{"compound": "hydroxylated (111)-oriented slab of bixbyite In2O3 with 3.4 bridged OH groups per nm²", "system": "F atom (in C2F3O2; bonded to C; one of 3 alike) of the adsorbed product of the step OH* + CF3COOH → O2CCF3* + H2O, areal coverage of 0.56 per square nanometer", "method": "r2SCAN+rVV10", "remark": "the product may have lower forms", "fluorine–carbon bond length [angstrom]": 1.33, "Δz above the uppermost heavy atom of the adsorbate-free surface [angstrom]": 2.5}